Simulation summary

compound & case & functional & remark & result \\
\hline
CH3NH* → CH2NH* + H* on Rh(111) & - & rev-vdW-DF2 & not checked against measurements & ΔE_rxn (species adsorbed separately) -0.16 eV \\
bare W(110) & reaction HfCl4 → HfCl3* + Cl* at a full inhibitor layer of iodoethane (bound by EtI → C2H4* + I* + ½ H2; 2.7 per nm²), 1.48 nm² cell & r2SCAN+rVV10 & not checked against measurements; the inhibitors move aside, over an unknown barrier & reaction energy from the separated reactants to the adsorbed products -0.13 eV \\
cyclo[C(CH3)CH2CH2CH2CH]_ads → cyclo[C(CH3)CH2CH2CHCH]_ads + H_ads at the ruthenium (0001) surface & - & RPBE//rev-vdW-DF2 & not checked against measurements & ΔE_rxn (species adsorbed separately) -0.30 eV \\
the reaction TiF4* + AlH2* → AlH2F* + TiF3* on Al-terminated γ-TiAl(110) & - & rev-vdW-DF2 & this method puts whole depositions too far uphill; a bond is so stretched that an adsorbate may be little more than its pieces & ΔE_rxn (species adsorbed separately) 0.37 eV \\
reaction Mo((CH3)3CN)2(N(CH3)2)2* → Mo((CH3)3CN)2(N(CH3)2)* + N(CH3)2* on Mo(111) & - & rev-vdW-DF2 & this method puts whole depositions too far uphill & ΔE_rxn (species adsorbed separately) -1.78 eV \\
I atom transfer from adsorbed NbI3 to the Si-terminated NbSi2(10-12) surface, leaving NbI2* & - & r2SCAN+rVV10//rev-vdW-DF2 & this method puts whole depositions too far uphill; the surface itself rearranges & ΔE_rxn (species adsorbed separately) -0.14 eV \\
amorphous Si3N4 with 4.3 NH2 and 4.3 NH per nm² & reaction WF6 → WF5* + F* at a full inhibitor layer of acetylacetone (enol) (bound by Hacac + NH2* → C5H7O2* + NH3; 3.4 per nm²), 1.16 nm² cell & rev-vdW-DF2//r2SCAN+rVV10 & not checked against measurements; its edge-sharing tetrahedra may be unusually reactive; one patch of a glass that a learned potential made; the slab has a lower form & reaction energy from the separated reactants to the adsorbed products 0.50 eV \\
H atom transfer from adsorbed CH3CH2CH2 to the Al-terminated RuAl(100) surface, leaving CH3CHCH2* & - & RPBE//rev-vdW-DF2 & not checked against measurements & ΔE_rxn (species adsorbed separately) 0.60 eV \\
amorphous Si44N62H26 (a model of SiN:H at 20 at.% H concentration) & reaction Si-N + H2 → Si-H + H-N of one molecule with one Si-N bond, for one representative 1.71 Å Si–N bond, attacked Si coordinated by 4 N, leaving N by 3 Si, at 111° and 131° to the breaking bond & r2SCAN on r2SCAN+rVV10 geometries & the same calculation in r2SCAN+rVV10 missed its lab check on reaction energies; the glass is a bond-switching model; the attacked bond doesn't fully break & E(product) − E(empty glass) − E(free molecule) 1.91 eV \\
(10-10)-oriented AlN with one Al–NH2 bond per surface Al and one N–H bond per surface N & etch step *Al + *NH2 + HBr(g) → *Al-Br + NH3(g) (HBr turning NH2 into NH3), 0.93 nm² surface cell & RPBE//r2SCAN+rVV10 & not checked against measurements & ΔE_rxn with reactants and products at infinite separation -0.75 eV; reaction energy from separated reactants to separated products at the most favorable site found -0.85 eV \\
organosilicate glass (SiCOH) with 25% of its bridges as Si-CH2-Si (Si32C16O48H32 model) & reaction Si-O + HF → Si-F + H-O of one molecule with one Si-O bond, single typical site: bond length 1.63 Å, Si under attack with 4 O neighbors, departing O with 2 Si neighbors and a bond angle of 128° & r2SCAN on r2SCAN+rVV10 geometries & the same calculation in r2SCAN+rVV10 missed its lab check on reaction energies; the glass is a bond-switching model & E(product) − E(empty glass) − E(free molecule) 0.45 eV \\
amorphous SiO2 surface with an OH density of 4.1 nm⁻² & reaction O-H* + HfI4 → O-HfI3* + HI at a full inhibitor layer of bis(dimethylamino)dimethylsilane (bound by SiMe2(NMe2)2 + H* → SiC4H12N* + C2H7N; 2.1 per nm²), less one molecule per cell,, 1.45 nm² supercell & HSE06-D3(BJ)//r2SCAN+rVV10 & not checked against measurements; one patch of a glass that a learned potential made; the reference layer relaxed to a lower form; the separated products may be too high; the slab has a lower form & reaction energy between isolated reactants and isolated products -0.49 eV \\
surface reaction NH2NH(ads) → NHNH(ads) + H(ads) on the Mo/N-terminated (001) plane of β-Mo2N & - & RPBE//rev-vdW-DF2 & not checked against measurements & ΔE_rxn (species adsorbed separately) -0.58 eV \\
native oxide of Co metal (wurtzite CoO(0001) model, 5.7 bridging OH groups per nm²) & reaction O-H* + Ru(EtCp)2 → O-Ru(EtCp)* + EtCpH (Ru(EtCp)2 = bis(ethylcyclopentadienyl)ruthenium) at a full inhibitor layer of acetylacetone (enol) (bound by Hacac + OH* → C5H7O2* + H2O; 2.8 per nm²), 1.40 nm² supercell & HSE06-D3(BJ)//r2SCAN+rVV10 & not checked against measurements; other bonds change too & reaction energy from the separated reactants to the adsorbed products 3.62 eV; reaction energy between isolated reactants and isolated products 3.23 eV \\
amorphous MoO3, OH coverage 4.1 nm⁻² (native MoOx model) & reaction [C2H3O2]* + Ru(tmm)(CO)3 → [C2H3O2]Ru(tmm)(CO)2* + CO (Ru(tmm)(CO)3 = tricarbonyl(trimethylenemethane)ruthenium) at a full inhibitor layer of acetic acid (bound by AcOH + OH* → C2H3O2* + H2O; 4.1 per nm²), less one molecule per cell,, 1.46 nm² supercell & r2SCAN+rVV10 & not checked against measurements; a structure isn't fully relaxed; one patch of a glass that a learned potential made; the reference layer relaxed to a lower form & reaction energy from the separated reactants to the adsorbed products 0.74 eV; reaction energy between isolated reactants and isolated products 0.94 eV \\
reaction W(CH3C(CH2)(CH3)N)* → W* + CH3C(CH2)(CH3)N* on Si-terminated tetragonal WSi2(112) & - & r2SCAN+rVV10//rev-vdW-DF2 & this method puts whole depositions too far uphill & ΔE_rxn (species adsorbed separately) 0.48 eV \\
the reaction Mo(N(CH3)2)2* → Mo(N(CH3)2)* + N(CH3)2* on Si-terminated tetragonal MoSi2(112) & - & optB88-vdW//rev-vdW-DF2 & this method puts whole depositions too far uphill & ΔE_rxn (species adsorbed separately) 0.26 eV \\
Al(CH3)2ClI* + TiI3* → Ti(CH3)I3* + Al(CH3)ClI* on Al3Ti(110) (Al termination) & - & rev-vdW-DF2 & this method puts whole depositions too far uphill & ΔE_rxn (species adsorbed separately) -0.42 eV \\
reaction Al(CH3CH(CH2)CH3)(Cp)* → Al(CH3CH(CH2)CH3)* + (Cp)* on Al-terminated θ-CuAl2(001) & - & optB88-vdW//rev-vdW-DF2 & this method puts whole depositions too far uphill; a bond is so stretched that an adsorbate may be little more than its pieces & ΔE_rxn (species adsorbed separately) -0.09 eV \\
the reaction Ti(N(CH3)2)2* → Ti(N(CH3)2)* + N(CH3)2* on Si/Ti-terminated Ti5Si3(0001) & - & r2SCAN+rVV10//rev-vdW-DF2 & this method puts whole depositions too far uphill; run without spin, with rev-vdW-DF2's change with spin added; the program warned about an electronic state & ΔE_rxn (species adsorbed separately) -0.06 eV \\
the reaction cyclo[C(CH2CH3)(SiH3)CHCHCHCH]* → cyclo[C(CH2CH3)(SiH2)CHCHCHCH]* + H* on Si-terminated NiSi2(111) & - & r2SCAN+rVV10//rev-vdW-DF2 & not checked against measurements & ΔE_rxn (species adsorbed separately) -0.99 eV \\
the reaction NH2* + O* → NH* + OH* on Ir(111) & - & r2SCAN+rVV10//rev-vdW-DF2 & not checked against measurements & ΔE_rxn (species adsorbed separately) 0.04 eV \\
amorphous Al2O3 with 7.2 OH per nm² & reaction [C5H7O2]* + Hf(NMe2)4 → NMe2* + [C5H7O2]Hf(NMe2)3* (Hf(NMe2)4 = tetrakis(dimethylamido)hafnium) at a full inhibitor layer of acetylacetone (enol) (bound by Hacac + OH* → C5H7O2* + H2O; 3.6 per nm²), 1.11 nm² cell & HSE06-D3(BJ)//r2SCAN+rVV10 & not checked against measurements; one patch of a glass that a learned potential made; the slab has a lower form & reaction energy from the separated reactants to the adsorbed products 0.19 eV \\
otherwise clean GaAs(111)A-2×2 & reaction C2H5* → H* + C2H4(g) (β-hydride elimination; the group's β H atom goes to a surface Ga atom that is two bonds from its site) at two bonded surface atoms (Ga-C2H5 and bare As), 1.66 nm² surface cell & rev-vdW-DF2//r2SCAN+rVV10 & not checked against measurements & reaction energy to the separated products 1.38 eV; energy of reaction to the adsorbed products (desorption not included) 1.04 eV; desorption energy E_des (gaseous product) 0.34 eV \\